DFT results

We ran rigid-ion Morse (force field) on Mg$_2$GeSi$_2$O$_8$ (#12) and found that its polycrystalline shear modulus in the Voigt-Reuss-Hill approximation is 82.84 GPa, its polycrystalline Young's modulus (Hill) is 206.9 GPa, its ω$_{max}$(Γ) of the simulation cell is 945.3 cm⁻¹, its Voigt-Reuss-Hill Poisson ratio ν$_{VRH}$ is 0.249, its longitudinal wave velocity of the polycrystalline aggregate is 8.150 km s⁻¹ and its aggregate shear-wave velocity V$_S$ is 4.713 km s⁻¹.
When AlGaSb$_2$O$_8$ (#8) is calculated with DFT-r2SCAN, the E$_{mix}$ (ref. GaSbO$_4$ and AlSbO$_4$, both C2/m) is 4.190 meV atom⁻¹.
When YTi$_6$Sn$_4$ (#166) is calculated with PET-OMat-S (machine-learned potential), the elastic tensor component C$_{44}$ is 38.27 GPa, the Voigt-Reuss-Hill Poisson ratio ν$_{VRH}$ is 0.323, the longitudinal wave velocity of the polycrystalline aggregate is 4.782 km s⁻¹, the aggregate shear-wave velocity V$_S$ is 2.447 km s⁻¹ and the Debye temperature from elastic constants is 300.5 K.
Measurements on bulk CuWO4 (P-1) find a band gap of 2.3 eV. When the (001) surface of monoclinic wolframite-type CuWO4 (P2/c) (7.5 Å film) is calculated with DFT-HSE06 (remark: not the ground state), the calculated bandgap is 2.96 eV.
We ran DFT (LDA) on a neutral S vacancy defect (site 3 of 3) in MgPb$_4$S$_5$ (#71) (30-atom cell, from the pure elements) (remark: doubtful: it includes the strain energy of another functional's geometry) and found that its formation enthalpy is 2.67 eV.
When a two-dimensional structure of CdSn$_2$I$_6$ (#12) (1 layer) is calculated with PET-OMAD-S+D3(BJ) (machine-learned potential), the formation energy from the elements is -0.75 eV per atom.
When a (110)-oriented surface of RuCo$_4$Al$_5$ (#123) (8.1 Å film) is calculated with DFT-HSE06 (remark: doubtful: it includes the strain energy of another functional's geometry), the surface formation energy is 2.52 J/m^2.
When Sr2AgCuAs2 (P-6m2) is calculated with DFT-HSE06, the calculated maximum gap around the Fermi energy is 0.602 eV and the calculated energy gap between occupied and unoccupied states is 0.602 eV.
We ran MS-B86bl on neutral Li at an interstitial site in Ga$_5$AlPSb$_5$ (#1) (24-atom cell, from the pure elements) (remark: doubtful: it includes the strain energy of another functional's geometry) and found that its formation enthalpy is -0.18 eV.
We ran r2SCAN+D3(BJ)-ATM on a (100)-oriented surface of ZrTiZnGa (#119) (8.3 Å film) and found that its surface formation energy is 1.91 J/m^2.
When a neutral Zr vacancy defect (next to 4 Cu and 3 P) in Zr$_2$CuP (#38) (28-atom cell) is calculated with DFT-HSE06, the DOS near E$_F$ (about ±0.4 eV) is 0.457 states/eV per atom.
When Zr replacing Sc in Lu$_2$ScAlO$_6$ (#12) (1 in 4) is calculated with vdW-DF2, the calculated maximum gap around the Fermi energy is 3.382 eV and the calculated energy gap between occupied and unoccupied states is 0.042 eV.
When CaPdCuZn (#160) is calculated with DFT-r2SCAN, the atomic volume is 19.5 Å3/atom.
We ran PET-OMAD-S (machine-learned potential) on AuBi$_2$Sb (#166) and found that its atomic volume is 27.7 Å3/atom.
We ran DFT-HSE06 on the (10-10) surface of Mn2Co3Ge (P-3m1) (10.4 Å film) and found that its magnetization M is 1.92 μB/atom.
When the (11-20) surface of KMgSbCl6 (P312) (13.4 Å film) is calculated with SCAN+rVV10, the valence band maximum below the vacuum level is 7.05 eV.
We ran HISS+SOC on a (001)-oriented surface of BaMgO$_2$ (#62) (12.0 Å film) and found that its calculated direct gap E$_g$,dir is 4.936 eV.
When Pd4Ni4Pt (I4/mmm) is calculated with DFT (LDA) (remark: doubtful: it includes the strain energy of another functional's geometry), the E$_{mix}$ (ref. Pd$_4$Ni$_5$ and Pd$_4$Pt$_5$, both I4/mmm) is 0.347 meV atom⁻¹.
We ran DFT-PBEsol on Pd$_3$AuIn (#63) and found that its Debye temperature from elastic constants is 237.1 K.
When Cu$_2$I$_3$ (#9) is calculated with DFT-HSE06, the DOS near E$_F$ (about ±0.4 eV) is 0.715 states/eV per atom.
When a (11$\bar{2}$0)-oriented surface of BaSrZnAl (#160) (6.7 Å film) is calculated with DFT-HSE06 (remark: doubtful: it includes the strain energy of another functional's geometry), the surface formation energy is 0.56 J/m^2.
We ran DFT (LDA) on Ba$_2$SrCa (#216) and found that its DOS near E$_F$ (about ±0.2 eV) is 1.614 states/eV per atom.
We ran r2SCAN+D3(BJ) on a two-dimensional structure of GaSBr (#31) (1 layer) and found that its energy of cleavage is 0.22 J/m^2.
When Te$_2$AsPS (#12) is calculated with HSE06+D3(BJ), the average electron effective mass is 0.14 m0.